Computed values

| crystal | space group | system | functional | remark | result |
|---|---|---|---|---|---|
| TaNb5N6 | Pmm2, #25 | neutral nitrogen vacancy (site 2 of 4), 24-atom simulation cell, with respect to the elemental phases | DFT-PBEsol | - | E_form 4.9 eV |
| Na2PtC2 | P-3m1 | (11-20) surface, 4.5 Å film | DFT (LDA) | doubtful: it includes the strain energy of another functional's geometry | E_surf 0.5 J/m2 |